DFT results

pyrite-type stannic oxide (space group No. 205), Y replacing Sn, 1 of 8 replaced by DFT (r2SCAN) → net spin moment of the cell 1 μB, largest spin moment on one atom 0.102 μB
monoclinic Al$_{2}$Ga$_{3}$Sb$_{5}$ (space group No. 5), (100) surface plane, film thickness 9.7 Å by HISS → ionization potential 5.3 eV
monoclinic AlIn$_{5}$AsP$_{3}$Sb$_{2}$ (space group No. 6) by SG4 → calculated band gap 0.0 eV
tetragonal UAsS (space group No. 139), neutral S vacancy, 30 atoms per supercell by DFT-PBEsol → density of states within about 0.4 eV of the Fermi level 1.802 states/eV per atom, spin polarisation near the Fermi level 67.81 %, largest spin moment on one atom 1.903 μB
monoclinic InAl$_{2}$GaCo$_{3}$ (space group No. 12) by DFT (r2SCAN) → volume 14 Å³/atom
hexagonal Y$_{4}$As$_{3}$Te (space group No. 194), Cl replacing Te, 1 of 6 replaced by BEEF-vdW → density of states within about 0.4 eV of the Fermi level 0.298 states/eV per atom
MgFeBi2O6 (space group R3), Sn substituting for Bi (site 2 of 2), 1 in 8 by DFT-PBEsol (remark: doubtful: the cells may differ in a second way, such as a distortion that only some of them made, so their differences needn't come from the stated change) → substitution energy 0.1 eV
orthorhombic Ni$_{9}$La$_{2}$Si (space group No. 65), neutral La vacancy, 36-site supercell, all Δμ = 0 relative to the elemental phases by DFT-PBEsol → formation energy 4.8 eV
RbLiBr2 (space group Immm), (100) surface, 10.7 Å film by r²SCAN+D3(BJ) → ionization potential 6.1 eV
CoNiCu2 (space group C2/m) by DFT-PBEsol → magnetic moment 0.5 μB/atom
orthorhombic AlV$_{5}$ (space group No. 65) by DFT-PBEsol → formation energy -0.1 eV/atom
tetragonal Ag$_{5}$Pt$_{4}$ (space group No. 139), (100) surface plane, film thickness 8.5 Å by DFT-PBEsol → surface energy 1.6 J/m2
NiGe (space group P213) by DFT-PBEsol → density of states within about 0.4 eV of the Fermi level 0.476 states/eV per atom
Ni2Cu2Al3 (space group R3m), (11-20) surface, 5.4 Å film by AM05 → density of states within about 0.2 eV of the Fermi level 0.646 states/eV per atom
tetragonal MnCr$_{2}$V (space group No. 139), (100) surface plane, film thickness 4.0 Å by DFT (r2SCAN) → work function 4.7 eV
CdK$_{2}$GeSe$_{4}$, film, in (100) orientation,, thickness: approx. 8 Å, indexing: ordered cell, substitution: S for outermost Se by HISS+SOC → ionization potential 6.6 eV
Pt7ZnSi2 (space group I4/mmm), Ag substituting for Pt (11-fold site), 1 in 21 by DFT-PBEsol (remark: doubtful: it relaxed to a cell whose proportions differ from the given one's by over 8%) → substitution energy 0.7 eV
monoclinic Ga$_{2}$PtMgSr (space group No. 5), Ca replacing Sr, 1 of 5 replaced by DFT (r2SCAN) → lattice constant a 6.164 Å, lattice constant b 11.11 Å, lattice constant c 4.341 Å, mean distance from the doped site to its 16 nearest neighbours 3.413 Å, change in volume per atom -1.073 %
α-strontium cyanamide (space group No. 62), Se replacing N (site 1 of 2), 1 of 16 replaced by HSE12 → calculated widest gap near the Fermi level 2.602 eV, calculated gap between filled and empty levels 2.602 eV, net spin moment of the cell 1 μB, largest spin moment on one atom 0.139 μB
Ta5Mo4 (space group I4/mmm), (110) surface, 20.4 Å film by hybrid DFT (HSE06) (remark: doubtful: the k-mesh, or the interpolation on it, may be too coarse) → work function 4.9 eV
Ruddlesden–Popper Ta$_{2}$SrK$_{2}$O$_{7}$, neutral O vacancy (site 3 of 3), 24-site supercell, all Δμ = 0 relative to the elemental phases by DFT-PBEsol → formation energy 6.3 eV
cubic SnTa (space group No. 198), (001) surface plane, film thickness 8.1 Å by r²SCAN+SOC → work function 4.2 eV
hexagonal ZnCd$_{2}$S$_{3}$ (space group No. 186), Hg replacing Zn, 1 of 6 replaced by hybrid DFT (HSE06) (remark: doubtful: it includes the strain energy of another functional's geometry) → substitution energy 1.2 eV
tetragonal Pt$_{2}$Fe (space group No. 139), (001) surface plane, film thickness 5.7 Å by hybrid DFT (HSE06) → magnetic moment 1.4 μB/atom
Hg7Se2Te5 (space group Cm), Bi substituting for Te (site 2 of 5), 20% Bi by r²SCAN+rVV10 → calculated gap between filled and empty levels 0.000 eV
monoclinic AgSr$_{2}$B$_{2}$S$_{6}$ (space group No. 12) by hybrid DFT (HSE06) (remark: doubtful: it includes the strain energy of another functional's geometry) → formation energy -1.0 eV/atom
orthorhombic Cu$_{5}$Co$_{2}$ (space group No. 71) by DFT-PBEsol → volume 11 Å³/atom
trigonal PbCa$_{2}$I$_{6}$ (space group No. 162), atomically thin sheet, number of layers: 1 by r²SCAN+D3(BJ) → cleavage energy 0.2 J/m2
monoclinic Cd$_{3}$SeTe$_{2}$ (space group No. 9), (010) surface plane, film thickness 6.7 Å by HISS (remark: doubtful: it includes the strain energy of another functional's geometry) → surface energy 0.3 J/m2
orthorhombic Au$_{4}$RbCs$_{3}$O$_{4}$ (space group No. 44) by DFT (LDA) (remark: doubtful: it includes the strain energy of another functional's geometry) → energy of mixing from RbAuO and CsAuO in the I4/mmm structure 4.075 meV/atom
monoclinic Ir$_{3}$Ba$_{2}$O$_{8}$ (space group No. 12) by hybrid DFT (HSE06) (remark: doubtful: it includes the strain energy of another functional's geometry) → formation energy -1.4 eV/atom
tetragonal Ir$_{4}$TiLa$_{2}$P$_{3}$ (space group No. 115), neutral La antisite on the Ir site (site 3 of 3), 30 atoms per supercell by SG4 → density of states within about 0.4 eV of the Fermi level 0.651 states/eV per atom